DFT results

| Compound | Space group | Case | Functional | Specific surface energy [J/m^2] |
|---|---|---|---|---|
| Ta12Cr(10-11) slab | R-3m | 4.6 Å film | r²SCAN | 2.60 |